1. Cd₈Te₇Se in F4̄3m, No. 216, (110) slab, outermost layer Cd₄Te₄, subsurface Cd₄Te₃Se, from the bulk band edges: HSE06 VBM depth below vacuum 5.8 eV
2. SnB2S4 in P21/c, (010) surface, ending in S over B, from the bulk band edges: r2SCAN VBM depth below vacuum 5.7 eV
3. Cu₂HgSiSe₄ in I4̄2m, No. 121, (101) slab, outermost layer half a layer of Hg, subsurface Se, from the bulk band edges: r2SCAN VBM depth below vacuum 4.8 eV
4. La₂MgVO₆ in R3̄, No. 148, (0001) slab, outermost layer half a layer of Mg, subsurface LaO₃, from the bulk band edges: HSE06 VBM depth below vacuum 4.0 eV
5. K₃GeO₃(NH₂) in P1̄, No. 2, (001) slab, outermost layer K, subsurface K and O, from the bulk band edges: r2SCAN VBM depth below vacuum 3.1 eV
6. Hf₂N₂S in P3̄m1, No. 164, (0001) slab, outermost layer half a layer of S, subsurface Hf, from the bulk band edges: HSE06 VBM depth below vacuum 6.7 eV
7. MgZnSi₂As₄ in I4̄, No. 82, (110) slab, outermost layer As, subsurface ZnSi, from the bulk band edges: HSE06 VBM depth below vacuum 5.6 eV
8. MgHfO₃ (magnesium hafnate) in R3c, No. 161, (112̄0) slab, outermost layer O, subsurface 2 O, from the bulk band edges: HSE06 VBM depth below vacuum 8.4 eV